Computed values

Cu6NbO8 in Fm-3m
functional: DFT-r2SCAN
density of states within about 0.4 eV of the Fermi energy: 0.474 states/eV per atom